At the r²SCAN level, rhombohedral ordered Al₀.₅In₀.₅S (space group R-3m) shows a mass per unit volume of 4.191 g/cm3, a mean NN distance of 2.619 Å, a cell parameter a of 3.543 Å, a length of lattice vector c of 22.51 Å and a mean Al-site bond distance (CN = 6) of 2.431 Å.
At the PBEsol level, triclinic YBrClI (space group P-1) shows an average electron effective mass of 1.32 m_e.